First-principles data

Q: What does HSE06 give for a free-standing 2D crystal of ScGe2SbSe5 (space group P3m1) (1L)?
A: The calculated smallest valence-to-conduction band gap at the same k-point is 1.030 eV.

Q: What does PBEsol give for the (11-20) surface of PbHgS2 (space group R3m) (4.1 Å film)?
A: The surface energy per unit area is 0.17 J m-2.